Computed values

Formula; System; Theory; Remark; ε∞ along a; ε∞ (E ∥ b); Optical dielectric constant along the c axis
anatase polymorph of TiO2; (100) film at +2% biaxial strain, space group Imma, the ideal anatase cell's axes; LDA; the same calculation in PBEsol on the r2SCAN+rVV10 structure missed its lab check; 7.07; 6.65; 6.28
rutile-phase TiO2 containing 1 Ca in place of Ti and 1 vacant O site per 12 formula units; lowest-energy configuration found, zero stress, space group Pm, axes of the ideal rutile cell with a ≤ b; PBEsol on r2SCAN+rVV10 geometries; "this method missed its lab check; the rutile cell is partly reconstructed; the rutile cell can't hold a distortion that may lower it"; 6.42; 6.42; 7.47